Crystal, Symmetry, System, Method, Remark, Result, experimental value
K3Na2AuP2, #194, -, r2SCAN+rVV10, -, net magnetization 0.0 μB/atom, -
Y12Si5S28, #1, -, r2SCAN+rVV10, -, crystallographic density D_x 3.72 g/cc; energy above the lowest-energy combination of other phases -2 meV per atom; cohesion energy 5.49 eV per atom, "Y6Si2.5S14 (alloy, Dy6Ge2.5S14 type, P63): density 3.73 g/cm³ (X-ray density)"
ScHf5N4, #12, -, DFT (LDA), -, incompressibility 211 GPa, -
K2TeBr2Cl4, P21/c, -, r2SCAN+rVV10, -, heat of formation -1.4 eV per atom, -
La3Cu2Si3, Cmcm, -, DFT-r2SCAN, -, crystallographic density D_x 5.78 g/cc; energy above the lowest-energy combination of other phases 47 meV per atom; cohesion energy 4.86 eV per atom; density of states at the Fermi level 0.78 per eV per atom, -
copper zinc silicon selenide, #7, -, r2SCAN+rVV10, -, heat of formation -0.5 eV per atom, -
SrIn3, #194, (30-31) facet, DFT-r2SCAN, perhaps lowered by a distortion, surface energy γ 0.6 J/m², -
ZnAl2Te4, I-42m, "neutral Al vacancy, Al-rich", r2SCAN+rVV10, -, ΔE_f 3.5 eV, -